Relaxed structures from a DFT study of these cases:
- C on O's site with added H near the interface of amorphous SiO2 on amorphous InGaZnO4
- C on O's site near the interface of amorphous SiO2 on amorphous InGaZnO4

They can include metastable forms and reference structures, such as a clean host or a free molecule. Learned potentials proposed many of the starting structures, and made any amorphous part.

A periodic cell (CGa20In20O149Si35Zn20, charge +6), relaxed in HSE06:
245
Lattice="11 0 0 0 11 0 0 0 26.3236" pbc="T T T"
Si 9.334 10.07 0.093
O 7.693 10.007 0.253
Zn 0.44 5.618 0.354
O 1.561 7.327 0.425
O 6.679 1.788 0.462
O 2.048 2.249 0.515
O 9.949 0.493 0.601
Zn 8.77 2.085 0.565
O 4.616 3.591 0.574
O 1.962 10.132 0.585
Ga 6.19 0.04 0.697
O 9.501 5.973 0.798
In 5.351 5.656 0.852
O 9.97 8.939 1.104
O 6.378 7.58 1.169
In 0.94 0.731 1.385
In 8.458 7.495 1.53
Ga 0.808 8.584 1.597
Zn 2.957 3.49 1.775
O 1.131 4.588 1.943
O 9.178 3.111 2.136
Zn 5.223 8.713 2.435
O 5.968 10.547 2.469
O 3.28 8.414 2.633
O 4.531 5.395 2.693
Ga 10.804 3.552 2.788
O 0.778 10.089 2.906
O 0.315 7.435 3.017
O 0.639 1.9 3.109
O 3.157 0.418 3.336
O 8.188 8.244 3.433
Zn 8.056 2.469 3.521
Zn 1.121 5.772 3.541
O 3.359 3.159 3.64
Ga 2.505 9.737 3.599
O 6.147 2.529 3.747
Zn 3.906 6.89 3.738
Zn 7.529 10.035 3.654
O 8.614 0.586 3.904
Ga 5.287 4.165 3.875
In 5.083 0.82 4.042
O 6.966 5.155 4.144
In 10.628 0.417 4.315
O 10.708 4.531 4.386
O 5.357 8.038 4.426
Ga 2.459 1.819 4.478
In 10.016 8.009 4.509
Zn 6.984 7.043 4.726
O 2.498 6.188 4.897
O 6.372 10.625 5.238
O 2.507 9.277 5.412
O 8.764 2.665 5.486
In 8.44 4.71 5.541
O 10.07 9.831 5.487
O 1.123 1.136 5.599
O 4.749 4.527 5.627
O 8.778 6.782 5.706
O 3.827 1.167 5.792
In 7.774 0.956 6.067
Ga 2.049 7.629 6.071
Zn 5.267 9.144 6.084
Zn 0.162 3.972 6.163
O 0.263 7.456 6.184
Ga 3.211 5.151 6.412
O 1.91 3.906 6.863
In 2.229 10.852 6.892
Ga 5.638 3.698 7.001
O 6.137 1.936 7.178
O 6.461 7.966 7.155
O 7.118 4.69 7.331
O 9.783 4.813 7.301
Ga 10.028 6.66 7.348
Zn 10.578 9.366 7.255
O 3.021 6.763 7.365
Ga 4.632 0.956 7.584
O 4.38 10.115 7.597
O 8.329 10.7 7.623
Ga 7.72 8.989 7.999
O 4.199 4.148 8.088
O 9.338 8.161 8.21
O 1.246 9.526 8.174
O 2.866 1.34 8.291
Ga 2.572 3.135 8.411
O 0.006 1.253 8.689
O 9.261 2.544 8.714
Ga 8.077 4.035 8.725
C 10.55 2.404 8.823
O 0.417 6.358 8.755
Zn 5.844 7.163 8.754
O 0.334 3.391 9.084
Zn 9.165 0.409 9.189
In 2.274 7.064 9.364
O 4.224 7.817 9.636
O 4.973 0.799 9.665
O 6.641 3.334 9.74
O 6.864 9.062 9.692
Ga 10.674 5.067 9.758
In 4.723 9.749 9.793
Zn 4.892 4.375 9.938
O 8.845 5.153 9.97
Zn 0.971 9.702 10.119
O 3.06 3.166 10.239
Ga 6.451 1.595 10.31
O 6.128 6.141 10.445
O 3.415 5.694 10.585
O 7.901 0.591 10.668
O 10.234 10.466 10.675
In 2.928 1.234 10.876
O 2.84 10.209 10.854
O 1.401 8.049 11.116
In 8.293 9.495 11.22
Ga 7.789 5.967 11.302
O 0.493 5.126 11.374
Ga 4.635 6.865 11.422
O 9.714 2.654 11.642
Zn 2.358 4.398 11.552
O 8.785 7.427 11.76
Ga 10.449 0.967 11.883
O 1.17 1.596 11.993
O 6.011 2.128 12.05
O 4.784 8.59 12.149
In 7.914 2.92 12.485
In 0.237 6.959 12.498
O 7.301 4.848 12.683
Zn 10.932 3.879 12.833
In 2.734 9.065 12.841
O 3.635 1.28 12.884
O 4.408 5.845 13.083
O 7.573 9.522 13.151
O 9.848 0.036 13.364
Si 5.16 1.548 13.374
O 2.203 4.398 13.45
O 2.136 7.078 13.559
O 10.176 5.558 13.676
O 10.44 8.473 13.679
Ga 5.734 9.177 13.723
O 5.852 0.152 13.778
Zn 8.526 7.883 13.758
O 1.339 10.342 13.82
Si 2.973 5.739 13.966
In 1.818 1.57 14.053
In 5.736 4.649 14.195
Si 10.789 9.966 14.175
Zn 7.801 0.168 14.279
O 8.28 2.065 14.323
O 10.916 2.604 14.27
O 5.275 2.729 14.413
O 6.58 7.651 14.521
O 4.029 9.238 14.603
Si 9.581 2.581 15.198
Si 9.822 5.53 15.267
O 3.553 5.589 15.47
O 8.727 6.747 15.504
O 9.199 4.09 15.621
O 10.325 10.093 15.717
O 6.556 5.304 15.837
Si 7.082 6.79 15.829
O 2.289 1.923 15.924
O 0.147 5.776 16.115
Si 4.036 9.646 16.209
O 5.406 10.498 16.339
O 9.807 1.579 16.416
O 7.908 10.829 16.445
O 2.737 10.467 16.644
Si 9.524 0.029 16.771
O 4.423 3.679 17.01
Si 3.64 5.075 17.048
O 4.212 8.368 17.145
Si 2.483 0.988 17.21
O 6.708 7.521 17.191
Si 6.501 0.153 17.311
O 6.279 1.743 17.4
O 2.131 4.947 17.598
Si 0.63 5.551 17.645
Si 4.961 2.513 17.983
O 4.541 6.041 17.979
Si 5.273 7.473 17.975
O 3.776 1.417 18.092
O 1.198 1.01 18.173
O 0.646 7.026 18.291
O 9.918 10.736 18.279
O 10.594 4.577 18.423
O 6.515 10.476 18.761
Si 10.908 0.763 19.097
O 10.018 2.102 19.289
O 5.376 3.122 19.419
O 5.701 8.043 19.423
Si 10.306 3.628 19.71
Si 1.194 7.418 19.748
O 2.659 8.108 19.662
Si 5.898 9.573 19.957
O 3.121 4.065 20.336
O 4.396 9.971 20.416
O 0.344 0.113 20.491
O 0.203 8.466 20.468
O 0.635 3.54 20.604
O 9.091 4.217 20.646
O 1.328 6.061 20.606
Si 4.682 3.872 20.653
O 5.273 5.366 20.893
Si 3.363 8.839 20.93
Si 1.765 4.576 21.022
O 6.814 9.715 21.264
Si 0.648 9.772 21.323
O 2.204 9.61 21.747
O 4.053 7.665 21.835
O 4.86 3.016 22.02
Si 5 6.389 22.103
Si 8.763 3.987 22.205
O 7.432 3.133 22.456
O 6.452 6.94 22.537
O 1.921 4.579 22.624
O 6.084 0.842 22.732
O 10.829 9.829 22.695
Si 6.777 10.39 22.741
Si 6.055 2.425 22.919
O 10.054 3.314 22.898
O 8.89 8.043 22.966
O 8.539 5.39 23.116
O 8.336 10.633 23.129
O 4.35 5.508 23.342
Si 7.843 6.882 23.293
Si 9.45 9.514 23.395
Si 2.923 4.887 23.814
O 6.064 9.461 23.838
Si 10.507 3.234 24.437
O 5.777 2.759 24.502
O 0.692 2.149 24.633
O 2.988 3.487 24.67
O 2.282 6.083 24.73
O 7.53 6.901 24.92
O 2.891 8.854 24.928
O 2.921 0.692 24.976
O 9.779 9.561 24.983
O 10.829 4.708 25.069
Si 2.214 2.166 25.202
O 9.095 2.942 25.242
In 5.965 8.337 25.448
In 8.671 5.076 25.464
Si 2.737 7.367 25.585
Si 3.119 10.261 25.736
O 4.294 7.06 26.04
Si 5.918 3.083 26.059
O 6.846 4.435 26.304
O 4.7 10.157 26.3

A periodic cell (CGa20HIn20O149Si35Zn20, charge +7), relaxed in HSE06:
246
Lattice="11 0 0 0 11 0 0 0 26.3236" pbc="T T T"
Si 9.304 9.988 0.067
O 7.664 9.976 0.197
Zn 0.466 5.586 0.322
Zn 8.788 2.003 0.398
O 1.571 7.311 0.445
O 9.931 0.42 0.544
O 6.682 1.769 0.483
O 2.044 2.225 0.456
O 4.622 3.579 0.561
O 1.992 10.105 0.56
Ga 6.182 0.01 0.705
In 5.369 5.641 0.842
O 9.522 5.923 0.799
O 9.924 8.896 1.132
O 6.43 7.541 1.187
In 0.933 0.682 1.28
In 8.484 7.401 1.617
Ga 0.751 8.511 1.612
Zn 2.947 3.44 1.72
O 1.11 4.543 1.923
O 9.157 3.071 1.985
Zn 5.328 8.634 2.503
O 6.035 10.506 2.49
Ga 10.767 3.493 2.701
O 4.646 5.4 2.721
O 3.373 8.38 2.657
O 0.797 10.022 2.87
O 0.58 1.824 2.989
O 0.261 7.344 3.021
Zn 7.879 2.408 3.141
O 3.189 0.392 3.303
O 8.194 8.204 3.505
Ga 2.537 9.703 3.547
O 3.346 3.177 3.59
Zn 1.069 5.667 3.572
Zn 7.599 10.023 3.724
O 6.132 2.475 3.779
Zn 3.924 6.844 3.769
O 8.579 0.718 3.943
Ga 5.322 4.149 3.897
In 5.116 0.72 4.071
In 10.627 0.373 4.215
O 7.075 5.01 4.226
Ga 2.531 1.801 4.42
O 10.697 4.334 4.388
O 5.415 7.948 4.483
In 10.027 7.959 4.547
O 2.452 6.175 4.866
Zn 7.011 6.903 4.862
O 6.438 10.602 5.27
O 2.465 9.29 5.381
O 10.037 9.846 5.427
O 1.096 1.242 5.521
O 4.701 4.538 5.601
In 8.635 4.562 5.558
O 8.878 6.633 5.745
O 3.805 1.128 5.761
Zn 0.192 3.094 5.924
O 9.217 2.595 5.965
Ga 2.048 7.625 6.045
In 7.846 1.015 6.057
Zn 5.314 9.109 6.095
O 0.261 7.516 6.236
Ga 3.108 5.09 6.371
O 1.801 3.84 6.808
In 2.264 10.872 6.859
O 6.131 1.959 7.045
Ga 5.629 3.738 6.978
O 6.519 7.939 7.15
O 7.152 4.663 7.237
Zn 10.588 9.403 7.216
O 2.998 6.726 7.327
Ga 10.031 6.692 7.41
Ga 4.669 0.974 7.59
O 4.406 10.125 7.566
O 8.336 10.73 7.606
O 9.685 4.91 7.794
O 4.146 4.133 8.039
Ga 7.722 9.034 7.992
O 9.345 8.234 8.203
O 1.246 9.6 8.153
O 2.884 1.342 8.266
O 10.998 1.335 8.387
Ga 2.513 3.126 8.377
Ga 8.107 4.165 8.72
C 10.621 2.431 8.838
O 0.416 6.495 8.838
Zn 5.879 7.214 8.785
Zn 9.226 0.423 9.136
O 9.352 2.59 9.101
O 0.457 3.362 9.145
In 2.297 7.096 9.326
O 5.033 0.84 9.598
O 6.615 3.363 9.618
Ga 10.614 5.09 9.647
O 4.219 7.868 9.618
O 6.837 9.055 9.676
In 4.717 9.805 9.771
Zn 4.862 4.364 9.887
Zn 1.008 9.751 10.094
O 3.061 3.193 10.223
O 8.814 5.035 10.223
Ga 6.525 1.642 10.254
O 3.415 5.719 10.543
O 6.124 6.175 10.463
O 7.912 0.547 10.582
O 10.276 10.543 10.649
In 2.916 1.301 10.905
H 9.321 2.853 10.92
O 2.865 10.289 10.871
O 1.428 8.118 11.138
In 8.249 9.533 11.206
O 0.417 5.13 11.34
Ga 7.761 6.005 11.374
Ga 4.617 6.896 11.39
Zn 2.293 4.461 11.472
O 9.439 2.603 11.849
O 8.795 7.487 11.762
Ga 10.421 0.938 11.939
O 1.1 1.655 11.987
O 6.015 2.105 11.97
O 4.752 8.606 12.153
In 0.122 7.019 12.385
O 7.176 5.037 12.828
In 2.694 9.047 12.834
O 3.612 1.479 12.928
In 7.629 3.091 12.915
Zn 0.077 4.038 13.003
O 4.282 5.926 13.067
O 7.52 9.543 13.154
Si 5.175 1.609 13.328
O 9.812 0.02 13.39
O 2.116 4.45 13.413
O 2 7.122 13.598
O 10.13 5.63 13.686
O 10.413 8.481 13.701
Ga 5.697 9.187 13.723
O 5.799 0.203 13.783
Zn 8.498 7.918 13.777
O 1.313 10.366 13.811
Si 2.858 5.801 13.948
In 1.778 1.543 14.074
Si 10.773 9.963 14.201
Zn 7.753 0.144 14.334
O 10.904 2.611 14.26
O 5.597 2.849 14.255
In 5.537 4.868 14.343
O 8.32 1.999 14.451
O 6.562 7.659 14.551
O 4.007 9.256 14.602
Si 9.618 2.587 15.262
Si 9.811 5.579 15.285
O 3.535 5.569 15.43
O 9.209 4.112 15.603
O 8.734 6.799 15.558
O 10.337 10.107 15.745
O 2.284 1.964 15.926
O 6.594 5.337 15.911
Si 7.095 6.836 15.881
O 0.158 5.787 16.107
Si 4.035 9.671 16.208
O 5.428 10.493 16.334
O 9.884 1.593 16.474
O 7.928 10.852 16.477
O 2.745 10.514 16.625
Si 9.547 0.042 16.81
O 4.439 3.702 16.96
Si 3.626 5.084 17.049
O 4.184 8.392 17.145
Si 2.48 1.024 17.215
O 6.692 7.589 17.22
Si 6.504 0.163 17.325
O 6.276 1.755 17.381
O 2.123 4.946 17.586
Si 0.626 5.569 17.647
Si 4.971 2.542 17.967
O 4.528 6.066 17.951
Si 5.247 7.51 17.987
O 3.778 1.46 18.082
O 1.207 1.026 18.187
O 0.662 7.044 18.284
O 9.935 10.737 18.314
O 10.583 4.592 18.402
O 6.497 10.498 18.777
Si 10.922 0.779 19.123
O 10.025 2.115 19.294
O 5.379 3.166 19.392
O 5.665 8.066 19.439
Si 10.303 3.647 19.698
Si 1.206 7.447 19.744
O 2.666 8.148 19.661
Si 5.892 9.592 19.981
O 3.121 4.061 20.345
O 0.364 0.139 20.517
O 0.208 8.489 20.46
O 4.4 9.998 20.459
O 0.635 3.577 20.584
O 9.075 4.233 20.614
O 1.353 6.086 20.592
Si 4.686 3.882 20.651
O 5.263 5.38 20.883
Si 3.363 8.858 20.949
Si 1.769 4.599 21.021
O 6.833 9.714 21.27
Si 0.65 9.784 21.336
O 4.043 7.67 21.84
O 2.199 9.615 21.772
O 4.885 3.012 22.005
Si 4.993 6.398 22.1
Si 8.764 3.98 22.173
O 7.454 3.101 22.433
O 6.449 6.938 22.523
O 1.911 4.612 22.626
O 6.088 0.826 22.737
O 10.815 9.832 22.698
O 10.084 3.326 22.831
Si 6.771 10.37 22.758
Si 6.073 2.409 22.907
O 8.892 8.013 22.921
O 8.53 5.368 23.098
O 8.324 10.596 23.189
O 4.351 5.51 23.337
Si 7.842 6.861 23.271
Si 9.445 9.469 23.392
Si 2.932 4.878 23.811
O 6.031 9.432 23.828
Si 10.526 3.235 24.37
O 5.807 2.742 24.497
O 0.7 2.137 24.576
O 3.011 3.453 24.623
O 2.31 6.038 24.79
O 2.925 0.66 24.93
O 7.544 6.879 24.901
O 2.907 8.821 24.918
O 10.836 4.695 25.038
O 9.78 9.435 24.984
Si 2.224 2.137 25.143
O 9.096 2.935 25.143
In 8.681 5.064 25.445
In 6.014 8.332 25.462
Si 2.761 7.351 25.608
Si 3.138 10.238 25.708
Si 5.928 3.067 26.053
O 4.321 7.064 26.065
O 6.866 4.408 26.311
O 4.71 10.151 26.29

A periodic cell (Ga20In20O150Si35Zn20), relaxed in r2SCAN:
245
Lattice="11 0 0 0 11 0 0 0 26.3236" pbc="T T T"
Si 9.244 10.127 0.084
O 7.586 10.176 0.146
O 9.967 0.553 0.395
Zn 0.429 5.784 0.357
O 1.491 7.546 0.5
O 6.635 1.935 0.55
Zn 8.758 2.066 0.681
O 2.018 2.433 0.678
O 4.517 3.688 0.73
O 2.005 10.386 0.659
Ga 6.135 0.194 0.799
O 9.533 6.095 0.861
In 5.268 5.823 0.981
O 9.821 9.045 1.16
O 6.454 7.672 1.287
In 0.861 0.852 1.527
Ga 0.638 8.707 1.745
O 1.048 4.797 1.945
O 8.958 3.406 2.031
In 8.547 7.442 1.975
Zn 2.808 3.689 2.084
O 5.848 10.678 2.525
Zn 5.312 8.769 2.625
Ga 10.608 3.778 2.708
O 3.3 8.661 2.689
O 4.552 5.541 2.883
O 8.689 0.657 3.041
O 10.882 7.542 3.035
O 0.722 10.155 2.994
O 0.383 2.119 3.061
Zn 7.9 2.442 3.37
O 2.979 0.787 3.461
Zn 0.844 5.958 3.604
Zn 7.559 10.268 3.644
O 6.015 2.761 3.665
Ga 2.495 9.996 3.659
Zn 3.756 7.111 3.821
O 8.08 8.382 3.775
Ga 5.691 4.551 3.987
In 5.011 0.995 4.117
O 2.803 3.655 4.072
O 10.543 4.682 4.308
O 7.316 5.362 4.305
In 10.295 0.953 4.43
O 5.35 8.052 4.514
In 9.946 8.398 4.722
O 2.23 6.468 4.844
Ga 2.402 2.095 4.941
O 8.798 2.407 5.227
Zn 7.021 7.109 5.177
O 6.411 10.809 5.183
O 2.578 9.404 5.437
In 8.928 4.599 5.633
O 4.841 4.738 5.648
Ga 2.95 4.945 5.717
O 9.457 10.405 5.66
O 0.947 1.285 5.794
O 3.795 1.19 5.9
O 9.053 6.75 6.035
Zn 5.311 9.288 6.037
In 7.81 0.915 6.386
Ga 2.071 7.865 6.434
O 0.214 8.219 6.36
O 2.283 3.553 6.71
Ga 5.718 3.839 7.017
In 2.351 10.803 7.043
O 6.348 7.742 7.071
O 6.055 2.032 7.185
O 7.401 4.487 7.191
O 3.034 6.449 7.212
Zn 0.474 2.779 7.257
Zn 10.255 9.929 7.345
Ga 10.097 7.15 7.504
O 10.053 4.074 7.588
O 4.425 10.1 7.579
Ga 4.7 0.935 7.742
Zn 4.916 6.582 7.903
O 7.249 10.611 7.941
O 1.972 8.85 8.164
Ga 7.382 8.781 8.213
O 8.613 1.761 8.27
O 0.607 10.935 8.295
O 4.609 4.442 8.356
O 9.234 8.582 8.36
O 3.053 1.468 8.459
Ga 8.349 3.638 8.542
Ga 2.955 3.394 8.56
O 0.374 1.343 8.664
O 0.289 6.472 8.673
O 1.294 3.756 9.248
Ga 7.049 1.022 9.297
Ga 10.817 4.842 9.392
In 2.255 7.088 9.357
O 4.392 7.571 9.488
O 5.253 0.627 9.67
Zn 9.777 1.141 9.74
O 7.015 2.938 9.82
O 8.956 4.904 9.804
In 4.841 9.535 9.845
O 6.879 8.804 9.971
Zn 1.157 9.755 9.973
Zn 5.394 3.947 10.241
O 3.631 3.186 10.446
O 6.171 5.713 10.698
O 7.99 0.487 10.804
In 3.257 1.223 10.848
O 3.089 5.854 10.785
O 2.979 10.187 10.779
O 10.491 10.508 10.792
O 1.349 8.145 11.108
In 8.584 9.395 11.051
O 0.315 5.093 11.247
Ga 7.965 5.714 11.179
Zn 2.151 4.236 11.271
Ga 4.685 6.648 11.288
O 9.864 2.348 11.375
O 8.942 7.231 11.663
In 7.826 2.451 11.829
O 1.435 1.716 11.934
O 4.775 8.435 12.033
Ga 10.835 0.883 12.135
O 5.803 2.439 12.277
In 0.246 6.879 12.363
Zn 10.503 3.886 12.514
O 7.802 4.467 12.571
In 2.737 8.945 12.714
O 3.657 1.073 13.004
O 7.66 9.379 12.951
O 4.564 5.649 13.088
O 2.344 4.221 13.337
O 2.208 6.909 13.442
O 9.94 10.929 13.448
Si 5.153 1.484 13.473
Ga 5.795 9.106 13.498
O 5.973 0.08 13.586
Zn 8.528 7.727 13.602
O 10.271 5.487 13.67
O 10.418 8.302 13.712
O 1.36 10.123 13.748
In 6.016 4.202 13.808
Zn 7.924 0.079 13.88
In 2.081 2.196 13.948
Si 3.092 5.597 13.85
O 8.252 1.984 14.007
O 10.859 2.565 13.955
Si 10.86 9.776 14.195
O 6.603 7.618 14.391
O 4.117 9.209 14.489
O 5.109 2.523 14.69
Si 9.533 2.466 14.907
Si 9.78 5.393 15.193
O 8.637 6.557 15.426
O 9.172 3.93 15.504
O 6.379 5.171 15.531
O 3.361 5.537 15.458
Si 6.975 6.623 15.626
O 10.365 9.911 15.752
O 2.099 2.052 15.94
Si 4.071 9.715 16.04
O 9.84 1.473 16.145
O 0.031 5.655 16.158
O 5.387 10.64 16.228
O 2.745 10.537 16.444
O 7.905 10.805 16.424
Si 9.527 10.968 16.643
Si 3.546 5.077 17
O 6.622 7.316 17.04
Si 2.451 1.013 17.094
O 4.393 3.725 17.102
O 4.244 8.504 17.084
Si 6.51 0.197 17.221
O 6.301 1.787 17.439
O 2.06 4.894 17.655
Si 0.556 5.488 17.658
O 4.374 6.124 17.93
Si 5.228 7.484 17.854
O 3.758 1.396 17.997
Si 4.934 2.506 17.979
O 1.23 0.929 18.16
O 9.891 10.761 18.192
O 0.561 6.989 18.275
O 10.532 4.572 18.528
O 6.462 10.487 18.675
Si 10.902 0.724 19.029
O 10.049 2.08 19.274
O 5.707 8.051 19.309
O 5.282 3.032 19.485
O 2.581 8.117 19.589
Si 1.137 7.392 19.712
Si 10.255 3.589 19.782
Si 5.846 9.585 19.861
O 4.324 9.965 20.299
O 0.271 0.058 20.448
O 3.026 3.963 20.44
O 0.142 8.418 20.469
O 1.325 6.051 20.584
O 0.544 3.557 20.743
Si 4.602 3.807 20.715
O 8.987 4.086 20.696
Si 3.309 8.839 20.85
O 5.163 5.322 20.901
Si 1.706 4.582 21.108
O 6.705 9.781 21.209
Si 0.584 9.739 21.311
O 4.021 7.674 21.741
O 2.155 9.597 21.694
O 4.806 2.994 22.104
Si 4.957 6.402 22.087
Si 8.69 3.957 22.286
O 6.436 6.923 22.426
O 7.365 3.094 22.581
O 1.864 4.72 22.704
O 10.785 9.803 22.695
Si 6.717 10.368 22.737
O 6.011 0.822 22.861
O 8.838 8.031 22.894
O 9.996 3.317 22.984
O 8.3 10.624 23.046
Si 5.972 2.414 23.059
O 8.481 5.402 23.064
Si 7.783 6.878 23.278
O 4.298 5.606 23.369
Si 9.384 9.486 23.39
O 6.083 9.334 23.777
Si 2.849 5.084 23.911
Si 10.454 3.363 24.538
O 5.643 2.792 24.613
O 0.681 2.329 24.749
O 2.914 3.729 24.816
O 2.243 6.349 24.752
O 7.481 6.921 24.885
O 2.924 0.941 25.036
O 2.826 9.081 24.982
O 9.645 9.491 24.98
O 10.775 4.877 25.058
Si 2.185 2.378 25.381
O 9.062 3.06 25.359
In 8.588 5.168 25.648
In 6.086 8.51 25.62
Si 2.7 7.609 25.684
Si 3.113 10.491 25.799
O 4.245 7.269 26.142
Si 5.803 3.195 26.182
O 4.717 10.364 26.234
O 6.699 4.575 26.303

A periodic cell (Ga20In20O150Si35Zn20), relaxed in r2SCAN:
245
Lattice="11 0 0 0 11 0 0 0 26.3236" pbc="T T T"
O 6.77 4.486 0.027
Si 9.27 10.014 0.112
O 7.615 10.067 0.149
O 9.951 0.466 0.413
Zn 0.434 5.652 0.432
O 6.693 1.839 0.47
O 1.519 7.427 0.509
Zn 8.793 2.04 0.594
O 1.964 2.322 0.631
O 1.979 10.291 0.627
O 4.541 3.592 0.658
Ga 6.185 0.116 0.818
O 9.541 6.027 0.847
In 5.317 5.76 0.947
O 9.869 8.956 1.199
O 6.453 7.609 1.283
In 0.818 0.732 1.508
Ga 0.702 8.582 1.767
Zn 2.902 3.616 1.898
O 9.197 3.226 2.03
O 1.106 4.654 1.995
In 8.53 7.354 1.953
Zn 5.318 8.77 2.598
O 6.082 10.591 2.559
O 3.328 8.501 2.674
O 4.538 5.374 2.804
Ga 10.789 3.539 2.858
O 0.827 10.033 2.981
O 0.001 7.404 3.069
O 8.949 0.543 3.249
O 0.591 1.891 3.212
O 3.398 0.452 3.342
O 6.162 2.688 3.341
Zn 8.094 2.306 3.359
Zn 0.869 5.807 3.651
O 8.168 8.309 3.721
Ga 2.567 9.823 3.744
Zn 7.744 10.181 3.74
Ga 5.775 4.409 3.84
Zn 3.895 6.974 3.763
O 2.858 3.329 3.861
In 5.323 0.974 4.146
O 7.272 5.434 4.076
In 10.584 0.488 4.537
O 10.63 4.481 4.454
O 5.389 8.057 4.491
Ga 2.595 1.668 4.569
O 2.456 6.089 4.791
In 10.006 8.136 4.788
Zn 7.037 7.165 5.112
O 8.462 2.604 5.249
O 1.524 0.419 5.32
O 6.675 10.822 5.295
Ga 3.037 4.397 5.38
O 4.881 4.471 5.491
In 8.692 4.67 5.5
O 2.641 9.049 5.451
O 9.739 9.966 5.738
O 4.077 1.538 5.792
O 8.854 6.757 5.947
Zn 5.388 9.387 5.954
Ga 2.129 7.419 6.124
O 0.329 7.459 6.282
In 8.078 1.032 6.542
O 10.415 1.493 6.585
O 2.018 3.617 6.665
Zn 0.124 3.376 6.852
Ga 5.61 3.687 7.01
O 6.422 7.987 7.056
In 2.261 10.595 7.083
O 7.156 4.621 7.218
O 6.181 1.926 7.388
O 9.812 4.693 7.429
O 4.364 10.141 7.427
Ga 10.075 6.672 7.491
O 3.098 6.781 7.492
O 0.034 0.629 7.635
Zn 10.485 9.635 7.568
Ga 4.625 0.962 7.684
Zn 4.88 7.284 7.893
O 7.706 10.728 8.129
O 4.296 4.04 8.211
Ga 7.576 8.866 8.206
O 9.315 8.253 8.3
O 2.881 1.305 8.366
O 1.316 9.273 8.404
O 8.676 2.135 8.488
Ga 2.607 3.169 8.467
Ga 8.139 3.924 8.605
O 0.377 6.341 8.841
O 0.673 3.246 8.986
Ga 7.08 1.214 9.322
Zn 10.383 1.64 9.29
In 2.176 7.283 9.392
O 5.228 0.701 9.633
Ga 10.812 4.794 9.629
O 4.281 7.878 9.625
O 6.812 3.151 9.847
O 8.941 4.995 9.906
Zn 5.105 4.129 10.03
O 6.958 8.862 9.954
In 5 9.698 10.171
Zn 1.172 9.943 10.247
O 3.301 3.229 10.368
O 10.51 10.912 10.484
O 6.094 5.839 10.628
O 3.138 5.923 10.725
O 7.75 0.637 11.002
In 3.294 1.317 11.036
In 8.581 9.65 11.018
O 3.017 10.293 10.985
Ga 7.872 5.875 11.203
O 1.342 8.245 11.22
O 9.793 2.579 11.339
Ga 4.66 6.77 11.33
O 0.451 5.059 11.36
Zn 2.304 4.398 11.536
O 8.955 7.316 11.69
In 7.72 2.664 11.758
Ga 10.716 1.097 11.983
O 1.388 1.797 12.001
O 4.81 8.528 12.143
O 5.688 2.531 12.328
In 0.195 6.943 12.383
Zn 10.431 3.957 12.605
O 7.704 4.63 12.599
In 2.733 9.006 12.856
O 7.618 9.464 12.906
O 4.541 5.756 13.14
O 3.612 1.205 13.175
O 9.932 10.954 13.206
O 2.391 4.276 13.508
O 2.181 6.961 13.497
O 5.922 0.161 13.647
Zn 7.897 0.249 13.575
Si 5.138 1.593 13.582
Zn 8.516 7.856 13.598
Ga 5.799 9.216 13.622
O 10.225 5.569 13.697
O 10.414 8.388 13.724
O 1.355 10.23 13.819
In 5.995 4.306 13.875
O 8.225 2.088 13.971
In 1.95 2.214 14.043
O 10.801 2.64 14.041
Si 3.1 5.695 13.963
Si 10.824 9.895 14.128
O 6.658 7.766 14.483
O 4.096 9.247 14.591
O 5.219 2.608 14.809
Si 9.443 2.558 14.95
Si 9.756 5.477 15.234
O 9.089 4.034 15.517
O 8.661 6.665 15.515
O 6.37 5.31 15.577
O 3.396 5.687 15.557
O 10.264 10.088 15.643
Si 7.004 6.742 15.704
O 2.073 2.103 16.028
Si 4.039 9.757 16.145
O 9.701 1.583 16.208
O 0.052 5.665 16.16
O 5.35 10.684 16.308
O 2.713 10.58 16.542
O 7.862 10.801 16.558
Si 9.462 0.048 16.656
O 4.403 3.784 17.126
Si 3.568 5.143 17.074
O 6.624 7.411 17.121
Si 2.447 1.069 17.177
O 4.218 8.54 17.181
Si 6.48 0.234 17.302
O 6.314 1.833 17.47
O 2.072 4.933 17.694
Si 0.562 5.505 17.669
Si 5.228 7.533 17.937
O 3.776 1.456 18.04
Si 4.954 2.562 17.996
O 4.398 6.16 18.029
O 9.957 10.771 18.159
O 1.257 1.013 18.273
O 0.553 6.999 18.302
O 10.533 4.562 18.503
O 6.386 10.557 18.771
Si 10.895 0.739 19.061
O 10.001 2.074 19.294
O 5.7 8.086 19.395
O 5.325 3.088 19.492
O 2.573 8.119 19.65
Si 1.128 7.389 19.745
Si 10.252 3.59 19.763
Si 5.827 9.616 19.95
O 3.04 3.972 20.424
O 4.311 9.969 20.423
O 0.229 0.049 20.477
O 0.123 8.407 20.501
O 1.308 6.037 20.605
O 0.559 3.532 20.698
Si 4.614 3.829 20.718
O 9.004 4.129 20.679
O 5.161 5.344 20.92
Si 3.285 8.832 20.928
Si 1.709 4.561 21.094
Si 0.553 9.733 21.34
O 6.732 9.78 21.268
O 2.117 9.593 21.748
O 3.979 7.654 21.817
O 4.817 2.989 22.091
Si 4.936 6.389 22.129
Si 8.704 3.95 22.26
O 7.389 3.064 22.521
O 6.411 6.917 22.473
O 1.864 4.656 22.693
O 10.748 9.801 22.717
Si 6.706 10.356 22.798
O 6.011 0.814 22.87
O 10.024 3.317 22.938
O 8.819 8.007 22.903
Si 5.995 2.408 23.029
O 8.474 5.374 23.075
O 8.277 10.592 23.172
Si 7.773 6.85 23.294
O 4.296 5.538 23.383
Si 9.374 9.445 23.435
O 6.02 9.333 23.815
Si 2.846 4.999 23.909
Si 10.476 3.297 24.494
O 5.694 2.81 24.576
O 0.675 2.223 24.677
O 2.9 3.628 24.793
O 2.245 6.26 24.751
O 7.484 6.876 24.903
O 2.942 0.841 25.02
O 2.863 8.988 24.994
O 9.69 9.38 25.014
O 10.817 4.781 25.083
Si 2.17 2.266 25.336
O 9.058 2.997 25.274
In 8.624 5.117 25.608
In 6.077 8.455 25.628
Si 2.716 7.511 25.684
Si 3.125 10.403 25.811
O 4.268 7.173 26.115
Si 5.857 3.122 26.156
O 4.719 10.292 26.311
